| Crystal | Symmetry | Theory | Result | observed |
|---|---|---|---|---|
| monoclinic RuSrRbO₃ | C2/m | DFT (r2SCAN) | maximum integrated spin magnetization within an atomic sphere 1.49 Bohr magnetons | - |
| Sc6ZrAl | Cmmm | DFT (r2SCAN) | maximum integrated spin magnetization within an atomic sphere 0.37 Bohr magnetons | - |
| orthorhombic Bi₂Eu | Cmcm | r²SCAN+rVV10 | maximum integrated spin magnetization within an atomic sphere 6.87 Bohr magnetons | - |
| orthorhombic MnGeN₂ | - | DFT (r2SCAN) | maximum integrated spin magnetization within an atomic sphere 3.86 Bohr magnetons; average spin splitting in the highest 1 eV of occupied states 0.022 eV; average spin splitting in the lowest 1 eV of unoccupied states 0.007 eV; relative energy of the lowest-lying non-altermagnetic spin structure (lowest altermagnet taken as zero) 34 meV per magnetic atom | ordered moment 3.5 μB (for Mn, 298 K) |
| orthorhombic Sn₂NiCe | Cmcm | DFT (r2SCAN) | maximum integrated spin magnetization within an atomic sphere 1.04 Bohr magnetons | - |
| hexagonal UCsS₃ | P6₃/mmc | r²SCAN+rVV10 | maximum integrated spin magnetization within an atomic sphere 1.16 Bohr magnetons; relative energy of the lowest-lying non-altermagnetic spin structure (lowest altermagnet taken as zero) -1.4 meV per magnetic atom | - |
| Eu2ThH8 | Immm | DFT (r2SCAN) | maximum integrated spin magnetization within an atomic sphere 6.57 Bohr magnetons | - |
| monoclinic CoZr₂Si | P2₁/m | DFT (r2SCAN) | maximum integrated spin magnetization within an atomic sphere 0.84 Bohr magnetons | - |
| orthorhombic RuPtO₄ | Cmmm | DFT (r2SCAN) | maximum integrated spin magnetization within an atomic sphere 0.93 Bohr magnetons | - |
| Sc4Co3 | R-3m | DFT (r2SCAN) | maximum integrated spin magnetization within an atomic sphere 1.05 Bohr magnetons | - |
| monoclinic GaNi₄Mn | C2/m | DFT (r2SCAN) | maximum integrated spin magnetization within an atomic sphere 3.46 Bohr magnetons | - |
| orthorhombic TiGaBa₂Se₅ | Cmc2₁ | r²SCAN+rVV10 | maximum integrated spin magnetization within an atomic sphere 0.85 Bohr magnetons; average spin splitting in the highest 1 eV of occupied states 0.001 eV; average spin splitting in the lowest 1 eV of unoccupied states 0.006 eV; relative energy of the lowest-lying non-altermagnetic spin structure (lowest altermagnet taken as zero) -0.1 meV per magnetic atom | - |
| monoclinic CsWP₂O₈ | C2/m | r²SCAN+U | maximum integrated spin magnetization within an atomic sphere 0.47 Bohr magnetons | - |
| tetragonal In₃PtSc₄ | P4/mmm | DFT (r2SCAN) | maximum integrated spin magnetization within an atomic sphere 0.37 Bohr magnetons | - |
| monoclinic Mn₂Sb₃Te | Pm | DFT (r2SCAN) | maximum integrated spin magnetization within an atomic sphere 3.82 Bohr magnetons | - |
| monoclinic Ta₆MnC₃S₆ | C2/m | DFT (r2SCAN) | maximum integrated spin magnetization within an atomic sphere 4.21 Bohr magnetons | - |